Computed values

According to DLPNO-CCSD(T)/CBS//B3LYP-D4 plus ωB97M-V/SMD solvation, the aqueous cleavage of the Si-P bond of Si(OH)3-PH2 (a cluster model of phosphorus-doped silicon) by HF2⁻ (3 further explicit waters, etchant at 1 mol/L, associative path) (remark: this method missed its lab check) has a Gibbs free energy of activation ΔG‡ at 25 °C for the greatest climb from the reactants or any previously reached minimum of 47.9 kJ mol⁻¹ and a log10 k (Eyring, per bond, k in s⁻¹, 25 °C, 1 M etchant) of 4.4.
At the DLPNO-CCSD(T)/CBS//B3LYP-D4 plus ωB97M-V/SMD solvation level, the aqueous cleavage of the Si-Si bond of SiH2(OH)-SiH3 (a cluster model of silicon) by NH2O⁻ (3 further explicit waters, etchant at 1 mol/L, an alternative to the lowest path found, associative path) (remark: this method missed its lab check) shows a Gibbs free energy of activation ΔG‡ at 25 °C for the greatest climb from the reactants or any previously reached minimum of 36.6 kJ mol⁻¹.
According to PBE0-D3(BJ)/SMD//B3LYP-D4, Zr-O bond breaking by H2O in the water-solvated Zr(OH)3-OZr(OH)3 cluster model of ZrO2 (hydrolysis in pure water, 2 additional explicit water molecules) (remark: this method missed its lab check; rough, as its top isn't a saddle; the metal has fewer neighbors than in many solids, so may react far more easily than its film; the metal may hold too few waters; ωB97M-V's barriers on metals are below measured ones; forms with a further bridge, which can be much lower, were left out) has a Gibbs free energy of activation ΔG‡ at 25 °C for the greatest climb from the reactants or any previously reached minimum of 42.4 kJ mol⁻¹ and a log10(k_Eyring/s⁻¹) per bond at 25 °C in pure water of 5.4.
At the ωB97M-V/SMD//B3LYP-D4 level, the reaction SiH2F-SiH3 + OH⁻ (Si-Si cleavage, aqueous, Si cluster model) (with 3 extra explicit water molecules and 1 M etchant, via an associative route) (remark: this method missed its lab check; rough, as its top isn't a saddle) shows a Gibbs free energy of activation ΔG‡ at 25 °C for the greatest climb from the reactants or any previously reached minimum of 31.7 kJ mol⁻¹, a log10 k (Eyring, per bond, k in s⁻¹, 25 °C, 1 M etchant) of 7.2 and a log10 k_Eyring (second order, per bond, k in L mol⁻¹ s⁻¹, dilute limit, 25 °C) of 7.2.
At the ωB97M-V/C-PCM//B3LYP-D4 level, F⁻-mediated splitting of SiF3-OSiH3 (SiO2 model cluster) at its Si–O bond under aqueous conditions (with 6 extra explicit water molecules and 1 M etchant, via an associative route) (remark: this method missed its lab check) shows a Gibbs free energy of activation ΔG‡ at 25 °C for the greatest climb from the reactants or any previously reached minimum of 29.7 kJ mol⁻¹ and a log10 k (Eyring, per bond, k in s⁻¹, 25 °C, 1 M etchant) of 7.6.
At the r²SCAN-D4/SMD//B3LYP-D4 level, the reaction Si(OH)3-SiH2BH3⁻ + HF2⁻ in water that cleaves the Si-Si bond (cluster model of B-doped silicon) (with 3 extra explicit water molecules and 1 M etchant, via an associative route) (remark: this method missed its lab check; continuum solvation is poor at so high a charge) shows a Gibbs free energy of activation ΔG‡ at 25 °C for the greatest climb from the reactants or any previously reached minimum of 114.2 kJ mol⁻¹ and a log10 k (Eyring, per bond, k in s⁻¹, 25 °C, 1 M etchant) of -7.2.
According to ωB97M-V/C-PCM//B3LYP-D4, hydrolytic Si–N scission by the acid H3O⁺(aq) in a Si(NH2)2(OH)-NHSiH3 cluster representing silicon nitride (microsolvated by 4 extra waters, 1 mol/L etchant, associative route, not the most favorable path found) (remark: this method missed its lab check; ωB97M-V's Si-N barriers are far below those from measured etch rates) has a Gibbs free energy of activation ΔG‡ at 25 °C for the greatest climb from the reactants or any previously reached minimum of 78.5 kJ mol⁻¹.
According to r²SCAN-D4/SMD//B3LYP-D4, the aqueous reaction Si(NH2)2F-NHSiH3 + OH⁻ (Si–N scission, SiN_x cluster model) (with 6 extra explicit water molecules and 1 M etchant, via an associative route) (remark: this method missed its lab check; ωB97M-V's Si-N barriers are far below those from measured etch rates) has a Gibbs free energy of activation ΔG‡ at 25 °C for the greatest climb from the reactants or any previously reached minimum of 41.0 kJ mol⁻¹ and a log10 k (Eyring, per bond, k in s⁻¹, 25 °C, 1 M etchant) of 5.6.